First-principles data

formula & symmetry & case & functional & remark & result \\
\hline
AgIn2PSe2 & I-4m2, No. 119 & conduction electrons & HSE06 + SOC & - & Seebeck coefficient (1e+18 cm⁻³ doping, 300 K) -196 uV/K; Seebeck coefficient (1e+19 cm⁻³ doping, 300 K) -63 uV/K \\
ScTaO4 & P21/c, No. 14 & conduction electrons & HSE06 + SOC & - & Seebeck coefficient (1e+18 cm⁻³ doping, 300 K) -513 uV/K; Seebeck coefficient (1e+19 cm⁻³ doping, 300 K) -318 uV/K; Seebeck coefficient (1e+20 cm⁻³ doping, 300 K) -148 uV/K; Seebeck coefficient (1e+21 cm⁻³ doping, 300 K) -32 uV/K \\
AgScCr2O8 & I-4m2, No. 119 & hole-type charge carriers & HSE06 + SOC & - & Seebeck coefficient (1e+18 cm⁻³ doping, 300 K) 611 uV/K; Seebeck coefficient (1e+19 cm⁻³ doping, 300 K) 413 uV/K; Seebeck coefficient (1e+20 cm⁻³ doping, 300 K) 223 uV/K; Seebeck coefficient (1e+21 cm⁻³ doping, 300 K) 76 uV/K \\
BaIn(BF4)F2 & P1, No. 1 & conduction electrons & HSE06 + SOC & - & Seebeck coefficient (1e+18 cm⁻³ doping, 300 K) -470 uV/K; Seebeck coefficient (1e+19 cm⁻³ doping, 300 K) -275 uV/K; Seebeck coefficient (1e+20 cm⁻³ doping, 300 K) -107 uV/K; Seebeck coefficient (1e+21 cm⁻³ doping, 300 K) -39 uV/K \\
BeGeAsP & Cc, No. 9 & hole-type charge carriers & HSE06 + SOC & - & Seebeck coefficient (1e+18 cm⁻³ doping, 300 K) 396 uV/K; Seebeck coefficient (1e+19 cm⁻³ doping, 300 K) 219 uV/K; Seebeck coefficient (1e+20 cm⁻³ doping, 300 K) 103 uV/K; Seebeck coefficient (1e+21 cm⁻³ doping, 300 K) 37 uV/K \\
1T-ZrS2 & - & hole-type charge carriers & r2SCAN + SOC & The undoped crystal's own electrons and holes change the coefficient by 10 μV/K or more up to 10¹⁸ per cm³ at 900 K, and the second set's often at heavier doping and lower temperature too. Those values hang on the gap, and on giving electrons and holes the same relaxation time. r2SCAN usually makes a gap too narrow. HSE06 gives these bands a gap of 1.66 eV & Seebeck coefficient (1e+18 cm⁻³ doping, 300 K) 581 uV/K; Seebeck coefficient (1e+19 cm⁻³ doping, 300 K) 383 uV/K; Seebeck coefficient (1e+20 cm⁻³ doping, 300 K) 185 uV/K; Seebeck coefficient (1e+21 cm⁻³ doping, 300 K) 43 uV/K \\
Ba2TiSe3S & Immm, No. 71 & hole-type charge carriers & HSE06 + SOC & - & Seebeck coefficient (1e+18 cm⁻³ doping, 300 K) 514 uV/K; Seebeck coefficient (1e+19 cm⁻³ doping, 300 K) 327 uV/K; Seebeck coefficient (1e+20 cm⁻³ doping, 300 K) 164 uV/K; Seebeck coefficient (1e+21 cm⁻³ doping, 300 K) 52 uV/K \\
ZnWO4 & P2/c, No. 13 & hole-type charge carriers & HSE06 + SOC & - & Seebeck coefficient (1e+18 cm⁻³ doping, 300 K) 744 uV/K; Seebeck coefficient (1e+19 cm⁻³ doping, 300 K) 546 uV/K; Seebeck coefficient (1e+20 cm⁻³ doping, 300 K) 349 uV/K; Seebeck coefficient (1e+21 cm⁻³ doping, 300 K) 162 uV/K \\
ordered MoSe0.5S1.5 & P3m1, No. 156 & hole-type charge carriers & r2SCAN + SOC & The undoped crystal's own electrons and holes change the coefficient by 10 μV/K or more up to 10¹⁹ per cm³ at 900 K, and the second set's often at heavier doping and lower temperature too. Those values hang on the gap, and on giving electrons and holes the same relaxation time. r2SCAN usually makes a gap too narrow. HSE06 gives these bands a gap of 1.16 eV & Seebeck coefficient (1e+18 cm⁻³ doping, 300 K) 471 uV/K; Seebeck coefficient (1e+19 cm⁻³ doping, 300 K) 276 uV/K; Seebeck coefficient (1e+20 cm⁻³ doping, 300 K) 105 uV/K; Seebeck coefficient (1e+21 cm⁻³ doping, 300 K) 29 uV/K \\
YGaF6 & Fm-3m, No. 225 & hole-type charge carriers & r2SCAN + SOC & - & Seebeck coefficient (1e+18 cm⁻³ doping, 300 K) 826 uV/K; Seebeck coefficient (1e+19 cm⁻³ doping, 300 K) 628 uV/K; Seebeck coefficient (1e+20 cm⁻³ doping, 300 K) 430 uV/K; Seebeck coefficient (1e+21 cm⁻³ doping, 300 K) 232 uV/K \\
monoclinic GeAs & C2/m, No. 12 & hole-type charge carriers & r2SCAN + SOC & The undoped crystal's own electrons and holes change the coefficient by 10 μV/K or more up to 10¹⁹ per cm³ at 900 K, and the second set's often at heavier doping and lower temperature too. Those values hang on the gap, and on giving electrons and holes the same relaxation time. r2SCAN usually makes a gap too narrow. HSE06 gives these bands a gap of 0.93 eV & Seebeck coefficient (1e+18 cm⁻³ doping, 300 K) 472 uV/K; Seebeck coefficient (1e+19 cm⁻³ doping, 300 K) 277 uV/K; Seebeck coefficient (1e+20 cm⁻³ doping, 300 K) 108 uV/K; Seebeck coefficient (1e+21 cm⁻³ doping, 300 K) 24 uV/K \\
Sr4PdTi3O12 & P-1 & holes & r2SCAN + SOC & The undoped crystal's own electrons and holes change the coefficient by 10 μV/K or more up to 10¹⁹ per cm³ at 900 K, and the second set's often at heavier doping and lower temperature too. Those values hang on the gap, and on giving electrons and holes the same relaxation time. r2SCAN usually makes a gap too narrow. HSE06 gives these bands a gap of 2.25 eV & Seebeck coefficient (1e+18 cm⁻³ doping, 300 K) 753 uV/K; Seebeck coefficient (1e+19 cm⁻³ doping, 300 K) 555 uV/K; Seebeck coefficient (1e+20 cm⁻³ doping, 300 K) 355 uV/K; Seebeck coefficient (1e+21 cm⁻³ doping, 300 K) 152 uV/K \\
triclinic Mg2V2O7 & - & conduction electrons & r2SCAN + SOC & The electrons are so heavy that they may hop rather than move in bands, which the calculation assumes & Seebeck coefficient (1e+18 cm⁻³ doping, 300 K) -734 uV/K; Seebeck coefficient (1e+19 cm⁻³ doping, 300 K) -535 uV/K; Seebeck coefficient (1e+20 cm⁻³ doping, 300 K) -337 uV/K; Seebeck coefficient (1e+21 cm⁻³ doping, 300 K) -141 uV/K \\
CaNb2O4 & Pbcm, No. 57 & conduction electrons & r2SCAN + SOC & - & Seebeck coefficient (1e+18 cm⁻³ doping, 300 K) -616 uV/K; Seebeck coefficient (1e+19 cm⁻³ doping, 300 K) -419 uV/K; Seebeck coefficient (1e+20 cm⁻³ doping, 300 K) -233 uV/K; Seebeck coefficient (1e+21 cm⁻³ doping, 300 K) -79 uV/K \\
TlI-type SnS & - & hole-type charge carriers & HSE06 + SOC & - & Seebeck coefficient (1e+18 cm⁻³ doping, 300 K) 331 uV/K; Seebeck coefficient (1e+19 cm⁻³ doping, 300 K) 155 uV/K; Seebeck coefficient (1e+20 cm⁻³ doping, 300 K) 66 uV/K \\
Ag3PS4 & Pmn21 & holes & HSE06 + SOC & - & Seebeck coefficient (1e+18 cm⁻³ doping, 300 K) 510 uV/K; Seebeck coefficient (1e+19 cm⁻³ doping, 300 K) 314 uV/K; Seebeck coefficient (1e+20 cm⁻³ doping, 300 K) 139 uV/K; Seebeck coefficient (1e+21 cm⁻³ doping, 300 K) 43 uV/K \\
Mg(NO3)2 & Pa-3, No. 205 & hole-type charge carriers & HSE06 + SOC & The holes are so heavy that they may hop rather than move in bands, which the calculation assumes & Seebeck coefficient (1e+18 cm⁻³ doping, 300 K) 904 uV/K; Seebeck coefficient (1e+19 cm⁻³ doping, 300 K) 706 uV/K; Seebeck coefficient (1e+20 cm⁻³ doping, 300 K) 507 uV/K; Seebeck coefficient (1e+21 cm⁻³ doping, 300 K) 307 uV/K \\
BiIn2Te4 & P4/nnc, No. 126 & conduction electrons & HSE06 + SOC & - & Seebeck coefficient (1e+18 cm⁻³ doping, 300 K) -655 uV/K; Seebeck coefficient (1e+19 cm⁻³ doping, 300 K) -456 uV/K; Seebeck coefficient (1e+20 cm⁻³ doping, 300 K) -256 uV/K; Seebeck coefficient (1e+21 cm⁻³ doping, 300 K) -58 uV/K \\
Ag2SiS3 & Cmc21 & electrons & HSE06 + SOC & - & Seebeck coefficient (1e+18 cm⁻³ doping, 300 K) -319 uV/K; Seebeck coefficient (1e+19 cm⁻³ doping, 300 K) -141 uV/K; Seebeck coefficient (1e+20 cm⁻³ doping, 300 K) -39 uV/K \\
In3AsSe3 & Pmn21, No. 31 & hole-type charge carriers & HSE06 + SOC & - & Seebeck coefficient (1e+18 cm⁻³ doping, 300 K) 549 uV/K; Seebeck coefficient (1e+19 cm⁻³ doping, 300 K) 351 uV/K; Seebeck coefficient (1e+20 cm⁻³ doping, 300 K) 160 uV/K; Seebeck coefficient (1e+21 cm⁻³ doping, 300 K) 31 uV/K \\
SrCuScSe3 & P21/m & holes & r2SCAN + SOC & The undoped crystal's own electrons and holes change the coefficient by 10 μV/K or more up to 10¹⁸ per cm³ at 600 K and up to 10¹⁹ at 900 K, and the second set's often at heavier doping and lower temperature too. Those values, of which some even have their sign reversed, hang on the gap, and on giving electrons and holes the same relaxation time. r2SCAN usually makes a gap too narrow. HSE06 gives these bands a gap of 1.27 eV & Seebeck coefficient (1e+18 cm⁻³ doping, 300 K) 569 uV/K; Seebeck coefficient (1e+19 cm⁻³ doping, 300 K) 372 uV/K; Seebeck coefficient (1e+20 cm⁻³ doping, 300 K) 186 uV/K; Seebeck coefficient (1e+21 cm⁻³ doping, 300 K) 25 uV/K \\
CaLaAgF6 & P3, No. 143 & hole-type charge carriers & r2SCAN + SOC & The holes are so heavy that they may hop rather than move in bands, which the calculation assumes & Seebeck coefficient (1e+18 cm⁻³ doping, 300 K) 768 uV/K; Seebeck coefficient (1e+19 cm⁻³ doping, 300 K) 570 uV/K; Seebeck coefficient (1e+20 cm⁻³ doping, 300 K) 372 uV/K; Seebeck coefficient (1e+21 cm⁻³ doping, 300 K) 180 uV/K \\
ordered Ba0.5Sr0.5O2 & C2/m, No. 12 & hole-type charge carriers & r2SCAN + SOC & - & Seebeck coefficient (1e+18 cm⁻³ doping, 300 K) 715 uV/K; Seebeck coefficient (1e+19 cm⁻³ doping, 300 K) 516 uV/K; Seebeck coefficient (1e+20 cm⁻³ doping, 300 K) 319 uV/K; Seebeck coefficient (1e+21 cm⁻³ doping, 300 K) 134 uV/K \\
GaAl4P5 & Imm2 & electrons & r2SCAN + SOC & - & Seebeck coefficient (1e+18 cm⁻³ doping, 300 K) -466 uV/K; Seebeck coefficient (1e+19 cm⁻³ doping, 300 K) -271 uV/K; Seebeck coefficient (1e+20 cm⁻³ doping, 300 K) -104 uV/K; Seebeck coefficient (1e+21 cm⁻³ doping, 300 K) -32 uV/K \\
Ag6SiO4(SeO4) & I41/amd, No. 141 & conduction electrons & HSE06 + SOC & - & Seebeck coefficient (1e+18 cm⁻³ doping, 300 K) -426 uV/K; Seebeck coefficient (1e+19 cm⁻³ doping, 300 K) -234 uV/K; Seebeck coefficient (1e+20 cm⁻³ doping, 300 K) -77 uV/K \\
ZnC2O4 & P21/c, No. 14 & hole-type charge carriers & r2SCAN + SOC & - & Seebeck coefficient (1e+18 cm⁻³ doping, 300 K) 703 uV/K; Seebeck coefficient (1e+19 cm⁻³ doping, 300 K) 505 uV/K; Seebeck coefficient (1e+20 cm⁻³ doping, 300 K) 308 uV/K; Seebeck coefficient (1e+21 cm⁻³ doping, 300 K) 120 uV/K \\
Mg2CoH5 & P4/nmm & holes & HSE06 + SOC & - & Seebeck coefficient (1e+18 cm⁻³ doping, 300 K) 584 uV/K; Seebeck coefficient (1e+19 cm⁻³ doping, 300 K) 386 uV/K; Seebeck coefficient (1e+20 cm⁻³ doping, 300 K) 195 uV/K; Seebeck coefficient (1e+21 cm⁻³ doping, 300 K) 56 uV/K \\
SiTe & Cmc21, No. 36 & hole-type charge carriers & r2SCAN + SOC & The undoped crystal's own electrons and holes change the coefficient by 10 μV/K or more up to 10¹⁸ per cm³ at 600 K and up to 10¹⁹ at 900 K, and the second set's often at heavier doping and lower temperature too. Those values, of which some even have their sign reversed, hang on the gap, and on giving electrons and holes the same relaxation time. r2SCAN usually makes a gap too narrow. HSE06 gives these bands a gap of 0.91 eV & Seebeck coefficient (1e+18 cm⁻³ doping, 300 K) 563 uV/K; Seebeck coefficient (1e+19 cm⁻³ doping, 300 K) 369 uV/K; Seebeck coefficient (1e+20 cm⁻³ doping, 300 K) 199 uV/K; Seebeck coefficient (1e+21 cm⁻³ doping, 300 K) 71 uV/K \\
SrCu2GeSe4 & Ama2 & holes & r2SCAN + SOC & The undoped crystal's own electrons and holes change the coefficient by 10 μV/K or more up to 10¹⁹ per cm³ at 900 K, and the second set's often at heavier doping and lower temperature too. Those values hang on the gap, and on giving electrons and holes the same relaxation time. r2SCAN usually makes a gap too narrow. HSE06 gives these bands a gap of 1.70 eV & Seebeck coefficient (1e+18 cm⁻³ doping, 300 K) 561 uV/K; Seebeck coefficient (1e+19 cm⁻³ doping, 300 K) 364 uV/K; Seebeck coefficient (1e+20 cm⁻³ doping, 300 K) 176 uV/K; Seebeck coefficient (1e+21 cm⁻³ doping, 300 K) 57 uV/K \\
PrP & Fm-3m, No. 225 & conduction electrons & hybrid DFT (HSE06) & - & Seebeck coefficient (1e+18 cm⁻³ doping, 300 K) -3 uV/K; Seebeck coefficient (1e+19 cm⁻³ doping, 300 K) -3 uV/K; Seebeck coefficient (1e+20 cm⁻³ doping, 300 K) -7 uV/K; Seebeck coefficient (1e+21 cm⁻³ doping, 300 K) -16 uV/K \\
Ba2Bi2O2Se3 & C2/m, No. 12 & hole-type charge carriers & HSE06 + SOC & - & Seebeck coefficient (1e+18 cm⁻³ doping, 300 K) 476 uV/K; Seebeck coefficient (1e+19 cm⁻³ doping, 300 K) 286 uV/K; Seebeck coefficient (1e+20 cm⁻³ doping, 300 K) 132 uV/K; Seebeck coefficient (1e+21 cm⁻³ doping, 300 K) 42 uV/K \\
Y2SiO4(CO3) & P-1, No. 2 & hole-type charge carriers & HSE06 + SOC & The holes are so heavy that they may hop rather than move in bands, which the calculation assumes & Seebeck coefficient (1e+18 cm⁻³ doping, 300 K) 740 uV/K; Seebeck coefficient (1e+19 cm⁻³ doping, 300 K) 542 uV/K; Seebeck coefficient (1e+20 cm⁻³ doping, 300 K) 345 uV/K; Seebeck coefficient (1e+21 cm⁻³ doping, 300 K) 152 uV/K \\